First-principles data

amorphous In-Ga-Zn-O (In:Ga:Zn = 3:2:1), O atom (bonded to 1 In and 2 Ga at 1.86 to 2.27 Å), quenched structure 8, no defects
functional: LAK on r2SCAN geometries
remark: such values missed their lab check; a learned potential made the glass
electric quadrupole coupling constant C_Q of the O-17 nucleus: 4.97 MHz

amorphous In-Ga-Zn-O (In:Ga:Zn = 1:4:1), O atom (bonded to 1 Ga and 2 Zn; to 2 Ga and 2 Zn without the defect; 3.01 Å from the defect) at an O vacancy holding two H (charge 0; as two H on metals; the missing O was bonded to 1 In, 1 Ga and 2 Zn; nearest metals Zn at 1.9 Å, Zn at 2.0 Å, In at 2.2 Å, Ga at 2.3 Å and Ga at 3.6 Å)
functional: HSE06 on r2SCAN geometries
remark: such values missed their lab check; a learned potential made the glass; includes a lasting rearrangement of the glass
electric quadrupole coupling constant C_Q of the O-17 nucleus: -2.40 MHz

amorphous GaZnO_x (Ga/Zn = 5/1), O atom (bonded to 3 Ga at 1.83 to 1.91 Å), quenched structure 8, no defects
functional: LAK on r2SCAN geometries
remark: such values missed their lab check; a learned potential made the glass
electric quadrupole coupling constant C_Q of the O-17 nucleus: 5.10 MHz

amorphous InGaO_x (In/Ga = 1/5), O atom (bonded to 2 In and 1 Ga; 3.84 Å from the defect) at interstitial H (charge -1; as H on metal; nearest metals In at 1.8 Å, Ga at 2.5 Å, Ga at 2.7 Å, Ga at 2.9 Å and Ga at 3.0 Å)
functional: LAK on r2SCAN geometries
remark: such values missed their lab check; a learned potential made the glass; usually not the lowest form at this charge
electric quadrupole coupling constant C_Q of the O-17 nucleus: 4.83 MHz

amorphous In-Zn oxide (In:Zn = 2:1), O atom (bonded to 4 In; 2.57 Å from the defect) at an O vacancy holding two H (charge 0; as two H on metals; the missing O was bonded to 4 In; nearest metals In at 1.9 Å, In at 2.1 Å, In at 2.4 Å, In at 2.6 Å and In at 3.4 Å)
functional: r2SCAN meta-GGA
remark: such values missed their lab check; a learned potential made the glass
electric quadrupole coupling constant C_Q of the O-17 nucleus: 1.85 MHz
electric-field-gradient (EFG) asymmetry η: 0.24

amorphous GaZnO_x (Ga/Zn = 2/1), O atom (bonded to 2 Ga and 1 Zn; 3.05 Å from the defect) at an O vacancy holding one H (charge +1; as H on metal; the missing O was bonded to 2 Ga and 2 Zn; nearest metals Zn at 1.9 Å, Ga at 1.9 Å, Zn at 2.4 Å, Ga at 2.4 Å and Zn at 3.4 Å)
functional: r2SCAN meta-GGA
remark: such values missed their lab check; a learned potential made the glass
electric quadrupole coupling constant C_Q of the O-17 nucleus: 5.26 MHz
electric-field-gradient (EFG) asymmetry η: 0.69